Calculated properties

1. CaTa2O6 [Pnma]: r²SCAN crystallographic density Dx 7.41 g/cm³, E_compound − E_competing phases -29 meV per atom, cohesive energy per atom 7.18 eV per atom
2. Os [P63/mmc]: r²SCAN crystallographic density Dx 22.54 g/cm³, cohesive energy per atom 8.04 eV per atom, total density of states (TDOS) at EF 0.582 per eV per atom; vs expt.: density 22.58 g/cm³ (hexagonal, 293 K), cohesive energy 783 kJ/mol
3. Cs3BiSe3 [P213]: r²SCAN crystallographic density Dx 4.55 g/cm³, E_compound − E_competing phases -80 meV per atom, cohesive energy per atom 2.85 eV per atom
4. BiNiO(AsO4) [P-1]: r2SCAN+U crystallographic density Dx 6.71 g/cm³, E_compound − E_competing phases -12 meV per atom
5. Cu2InBSe4 [I-42m]: r²SCAN crystallographic density Dx 5.80 g/cm³, E_compound − E_competing phases 46 meV per atom, cohesive energy per atom 3.66 eV per atom
6. HoGaGe [P63/mmc]: r²SCAN crystallographic density Dx 8.48 g/cm³, E_compound − E_competing phases 63 meV per atom, total density of states (TDOS) at EF 0.26 per eV per atom
7. Na32Mn7GaO32 [P1]: r2SCAN+U crystallographic density Dx 2.94 g/cm³, E_compound − E_competing phases 21 meV per atom
8. ZrCu [Cm]: r²SCAN crystallographic density Dx 7.40 g/cm³, E_compound − E_competing phases 21 meV per atom, cohesive energy per atom 4.93 eV per atom, total density of states (TDOS) at EF 0.87 per eV per atom; vs expt.: ZrCu (amorphous): density 7.3 g/cm³
9. Zr6FeAl2 [P-62m]: r²SCAN crystallographic density Dx 5.98 g/cm³, E_compound − E_competing phases 39 meV per atom, cohesive energy per atom 5.38 eV per atom, total density of states (TDOS) at EF 0.98 per eV per atom
10. Ag2In2Se3S [C2]: r2SCAN+rVV10 crystallographic density Dx 5.61 g/cm³, E_compound − E_competing phases 2 meV per atom, cohesive energy per atom 3.36 eV per atom
11. RhSe2Cl7 [P21/c]: r2SCAN+rVV10 crystallographic density Dx 3.23 g/cm³, E_compound − E_competing phases 16 meV per atom, cohesive energy per atom 2.67 eV per atom
12. Hf3Al3C5 [P63/mmc]: r²SCAN crystallographic density Dx 8.61 g/cm³, E_compound − E_competing phases -4 meV per atom, cohesive energy per atom 6.92 eV per atom, total density of states (TDOS) at EF 0.07 per eV per atom
13. FeNi5 [C2/m]: r²SCAN crystallographic density Dx 9.01 g/cm³, E_compound − E_competing phases 41 meV per atom, cohesive energy per atom 4.70 eV per atom, total density of states (TDOS) at EF 0.87 per eV per atom
14. TiNb4C4 [C2/m]: r²SCAN crystallographic density Dx 7.14 g/cm³, E_compound − E_competing phases -17 meV per atom, cohesive energy per atom 7.52 eV per atom, total density of states (TDOS) at EF 0.28 per eV per atom
15. CaPbTi2O6 [Amm2]: r²SCAN crystallographic density Dx 5.72 g/cm³, E_compound − E_competing phases 13 meV per atom, cohesive energy per atom 6.11 eV per atom
16. SrTe2 [I4/mcm]: r²SCAN crystallographic density Dx 5.39 g/cm³, E_compound − E_competing phases 22 meV per atom, cohesive energy per atom 3.45 eV per atom
17. Ga2GeO5 [Pnnm]: r²SCAN crystallographic density Dx 4.94 g/cm³, E_compound − E_competing phases 14 meV per atom, cohesive energy per atom 4.94 eV per atom; vs expt.: density 4.98 g/cm³
18. WSi15C16 [I-43m]: r²SCAN crystallographic density Dx 3.91 g/cm³, E_compound − E_competing phases 132 meV per atom, cohesive energy per atom 6.40 eV per atom
19. RbCaH3 [Pm-3m]: r2SCAN+rVV10 crystallographic density Dx 2.36 g/cm³, E_compound − E_competing phases 13 meV per atom, cohesive energy per atom 2.53 eV per atom
20. Pt7Sn8MoS8 [P1]: r²SCAN crystallographic density Dx 9.37 g/cm³, E_compound − E_competing phases 113 meV per atom, cohesive energy per atom 4.53 eV per atom
21. Ca3RhGa3 [Cmcm]: r²SCAN crystallographic density Dx 4.53 g/cm³, E_compound − E_competing phases 74 meV per atom, cohesive energy per atom 3.45 eV per atom, total density of states (TDOS) at EF 0.58 per eV per atom
22. YAsS [Pnma]: r²SCAN crystallographic density Dx 5.21 g/cm³, E_compound − E_competing phases -57 meV per atom, cohesive energy per atom 5.11 eV per atom, total density of states (TDOS) at EF 0.01 per eV per atom
23. K4Zr5O12 [P-3m1]: r2SCAN+rVV10 crystallographic density Dx 4.37 g/cm³, E_compound − E_competing phases -26 meV per atom, cohesive energy per atom 6.46 eV per atom
24. V12Ni [R-3m]: r²SCAN crystallographic density Dx 6.36 g/cm³, E_compound − E_competing phases 99 meV per atom, cohesive energy per atom 4.62 eV per atom, total density of states (TDOS) at EF 0.72 per eV per atom
25. cubic zinc sulfide: r2SCAN+rVV10 crystallographic density Dx 4.18 g/cm³, E_compound − E_competing phases -571 meV per atom, cohesive energy per atom 3.34 eV per atom; vs expt.: density 4.09 g/cm³ (α, cubic, 293 K), cohesive energy 3.11 eV per atom (zincblende)
26. silver copper sulfide [Cmcm]: r²SCAN crystallographic density Dx 6.14 g/cm³, E_compound − E_competing phases 17 meV per atom, cohesive energy per atom 3.42 eV per atom; vs expt.: density 6.194 g/cm³ (stromeyerite, X-ray density)
27. RuSi2 [Cmce]: r²SCAN crystallographic density Dx 6.25 g/cm³, E_compound − E_competing phases -47 meV per atom, cohesive energy per atom 5.78 eV per atom
28. Rb2(SeH)I [P21/m]: r2SCAN+rVV10 crystallographic density Dx 3.46 g/cm³, E_compound − E_competing phases 11 meV per atom, cohesive energy per atom 2.81 eV per atom
29. ditantalum nitride [P42/mnm]: r²SCAN crystallographic density Dx 15.40 g/cm³, E_compound − E_competing phases 157 meV per atom, cohesive energy per atom 7.78 eV per atom, total density of states (TDOS) at EF 0.65 per eV per atom; vs expt.: Ta2N (P63/mmc): cohesive energy 7.98 eV per atom (atomization enthalpy at 298 K, thermochemical cycle); Ta2N (hexagonal): density 15.86 g/cm³
30. Sr2PdAl2 [Immm]: r²SCAN crystallographic density Dx 4.28 g/cm³, E_compound − E_competing phases 77 meV per atom, cohesive energy per atom 3.43 eV per atom, total density of states (TDOS) at EF 0.45 per eV per atom
31. Ti3SnC [Cmcm]: r²SCAN crystallographic density Dx 5.91 g/cm³, E_compound − E_competing phases -28 meV per atom, cohesive energy per atom 5.69 eV per atom, total density of states (TDOS) at EF 0.54 per eV per atom
32. Ba3Sc2O7 [I4/mmm]: r²SCAN crystallographic density Dx 5.39 g/cm³, E_compound − E_competing phases 81 meV per atom, cohesive energy per atom 5.86 eV per atom, total density of states (TDOS) at EF 0.63 per eV per atom